Formula & Symmetry & Case & Method & Remark & Net spin moment of the cell [μB] & Largest spin moment on one atom [μB] \\
\hline
MgSc$_{2}$Se$_{4}$ & No. 141 & chlorine-on-selenium substitution, 1 out of 16 & revPBE & doubtful & 0.004 & 0.001 \\
Zr$_{3}$GeO$_{8}$ & No. 65 & nitrogen-on-oxygen substitution (site 2 of 3), 1 out of 16 & DFT (PBE) & - & 1 & 0.538 \\
SiC$_{7}$ & No. 111 & neutral silicon-site vacancy, 32-atom supercell at +0.8% (001) epitaxial strain & PW91 & - & 2 & 0.366 \\
GaAlP2 & Pmn21 & neutral Ga vacancy, 32-atom cell & DFT (PBEsol) & doubtful: the moment doesn't fit the electron count, so bands are partly filled on this k-mesh & 1.869 & 0.147 \\
vacancy-ordered double perovskite Cs$_{2}$PtI$_{6}$ & - & indium-on-platinum substitution, 1 out of 4 & DFT (PBE) & doubtful & 0.345 & 0.028 \\
KInS$_{2}$ & No. 166 & neutral fluorine in an interstitial position, 28-atom supercell & DFT (PBE) & - & 1 & 0.056 \\
NaNCO & R3m & neutral N vacancy, 32-atom cell & PBEsol+D3(BJ) & - & 1 & 0.633 \\
Ti$_{4}$AlN$_{3}$ MAX phase & - & germanium-on-aluminum substitution, 25% Ge-doped & DFT (PBE) & doubtful & 0.255 & 0.038 \\
K$_{4}$HgP$_{2}$ & No. 166 & neutral phosphorus antisite on the mercury site, 28-atom supercell & revTPSS & - & 1 & 0.159 \\
HfTiO$_{4}$ & No. 26 & niobium-on-titanium substitution, 1 out of 4 & PBE0 & doubtful & 0.500 & 0.140 \\
Zn$_{4}$SnSiO$_{8}$ & No. 216 & neutral zinc-site vacancy, 28-atom supercell & DFT (PBE) & doubtful: the moment doesn't fit the electron count, so bands are partly filled on this k-mesh & 1.147 & 0.095 \\
In$_{2}$Sc$_{2}$Cd$_{2}$O$_{7}$N & No. 6 & intermediate pair configuration & DFT (PBE) & - & 2 & 0.634 \\